Calculated properties

* N on O's site in amorphous In-Ga-Zn oxide (In:Ga:Zn = 2:1:3), at an O site originally bonded to Zn at 1.88 Å, Zn at 1.92 Å, In at 2.04 Å, Fermi level at the conduction band minimum, against ½N2 and ½O2: HSE06 (remark: a learned potential made the glass; not checked against measurements, and a related check on crystals missed; a single hole may be bound too weakly; one site in one model) energy required to form the defect in charge state 0 4.49 eV
* CH₃NC(C)O on the (101̄1) surface of ruthenium: RPBE//rev-vdW-DF2 (remark: the same calculation in rev-vdW-DF2 missed its lab check) formation energy with CH₄(g), H₂O(g), NH₃(g) and H₂(g) as reference species 4.32 eV